Computed values

With DFT (r2SCAN), we obtain for monoclinic PuGeOSe2 [P21/m] a Fermi-level density of states g(EF) in the presence of SOC of 0.75 per eV per atom.